WC predicts that tetragonal ordered Ga₀.₅Al₀.₅N (P4/nmm, #129) has a calculated band gap of 2.0 eV.

DFT-LDA gives rhombohedral Sr₂SCl₂ (R-3m, #166) a calculated band gap of 3.6 eV.

GW (G0W0@r²SCAN) gives Ga2S3 (Pbcn) a calculated band gap of 1.7 eV. When Ga2S3 (Cc) is measured, the band gap is 3.2 eV.

HSEsol+SOC gives monoclinic HgCd₂MgS₂Se₂ (Pm, #6) a calculated band gap of 1.6 eV.

HSE06 hybrid DFT gives orthorhombic NiSc₂As (Amm2, #38) ((001)-plane biaxial strain: -3%) a calculated band gap of 0.0 eV.

MS2 predicts that ZrPd2Cd (Fm-3m) has a calculated band gap of 0.0 eV.

MS-B86bl predicts that rhombohedral SrRaSTe (R3m, #160) (under uniaxial strain of +2% in the [0001] direction) has a calculated band gap of 2.1 eV.

DFT-LDA gives hexagonal WCoN₂ (P6₃mc, #186) (remark: not the ground state) a calculated band gap of 0.0 eV.

HSE06 hybrid DFT gives rhombohedral Ga₄CdSb₄S (R3m, #160) a calculated band gap of 0.7 eV.

HSE06+D3 gives triclinic HHgCl₃ (P-1, #2) (pressurized to 3 GPa) a calculated band gap of 4.0 eV.

GGA-PBEsol predicts that La2PdCuGe2 (P-6m2) (+2.4% uniaxial strain along [1-100], other dimensions held) has a calculated band gap of 0.0 eV.

PBEsol+SOC predicts that tetragonal GaZnTaGe (I-4m2, #119) has a calculated band gap of 0.0 eV.

HSE06 hybrid DFT predicts that InAl2BP4 (R3m) (at 4 GPa) has a calculated band gap of 0.9 eV.

GGA-PBEsol gives Ta2GaB (Cm) a calculated band gap of 0.0 eV.

rev-vdW-DF2 gives rhombohedral Al₂GaGe (R3m, #160) a calculated band gap of 0.0 eV.

HSE06 hybrid DFT gives rhombohedral TiAl₂MgO₆ (R3, #146) (under uniaxial strain of -1.2% in the [0001] direction) a calculated band gap of 5.3 eV.

HSE06 hybrid DFT predicts that tetragonal RuBaN (P4₂/mmc, #131) has a calculated band gap of 0.0 eV.

GW (G0W0@HSE06) gives rhombohedral ordered Ge₀.₇₅Si₀.₂₅ (R3m, #160) ((0001)-plane biaxial strain: +1%) a calculated band gap of 1.1 eV.

PBEsol+SOC gives FeCoB (Ima2) a calculated band gap of 0.0 eV.

HSE06 hybrid DFT gives chalcopyrite BeSiN₂ (+1.5% biaxial strain in (100), no Poisson relaxation) a calculated band gap of 4.9 eV.

GGA-PBEsol gives Zr3IrGa5 (P-62m) a calculated band gap of 0.0 eV.

HSE06 hybrid DFT predicts that PbO2 (I4/m) (-3% uniaxial strain along [110]) has a calculated band gap of 1.5 eV. As measured, unstrained PbO2 (β, P42/mnm) has an optical gap of 1.7 eV.

r²SCAN-L predicts that 2H-SiC ((11-20)-plane biaxial strain: +2.4%) has a calculated band gap of 2.4 eV. Measurements on unstrained SiC (2H, P63mc) find a band gap of 3.33 eV.

HSE06 hybrid DFT predicts that tetragonal CuTiZr₂ (P4/mmm, #123) (+3% biaxial strain in (100), no Poisson relaxation) has a calculated band gap of 0.0 eV.